{"formula": "SnBr2I2", "sg": "C2/c", "case": "at 0.5 GPa", "xc": "r2SCAN+D3(BJ)", "a-axis length [Å]": 13.18, "lattice parameter b [Å]": 5.868, "lattice constant c [Å]": 11.24, "crystallographic density D_x [g/cm3]": 4.532, "mean nearest-neighbour distance [Å]": 2.550, "shortest Sn–X distance (X in the first shell) [Å]": 2.474, "expt.": "SnBr2I2 (phase not stated) at ambient pressure: density 3.63 g/cm³"}
{"formula": "AlBa3GaSn2", "sg": "Imm2, no. 44", "xc": "DFT (r2SCAN)", "a-axis length [Å]": 4.604, "lattice parameter b [Å]": 5.257, "lattice constant c [Å]": 20.56, "crystallographic density D_x [g/cm3]": 4.979, "mean nearest-neighbour distance [Å]": 3.059}